| crystal | symmetry | theory | result | expt. |
|---|---|---|---|---|
| RuSe2 | Pa-3 | HSE06 | calculated lowest direct bandgap 1.40 eV; calculated E_g^SOC 1.25 eV | optical gap = 1.0 eV (298 K) |
| CrMg6O8 | Fm-3m | HSE06 | calculated lowest direct bandgap 2.88 eV | - |
| CaBrCl | P2_1/m | HSE06 | calculated lowest direct bandgap 5.99 eV; calculated E_g^SOC 5.90 eV | - |
| AuLaBaS3 | Cmcm | HSE06 | calculated lowest direct bandgap 2.74 eV; calculated E_g^SOC 2.51 eV; calculated min. direct gap (incl. SOC) 2.69 eV | - |
| MnCaSrS3 | Pnma | HSE06 | calculated lowest direct bandgap 2.92 eV | - |
| PuSc2Ba3O9 | P-3m1 | HSE06 | calculated lowest direct bandgap 2.61 eV | - |
| Sr(BF4)2 | C2/m | r²SCAN | calculated lowest direct bandgap 9.29 eV | - |
| C16H16Se2 | P2_1/c | HSE06 | calculated lowest direct bandgap 4.23 eV; calculated E_g^SOC 4.22 eV | - |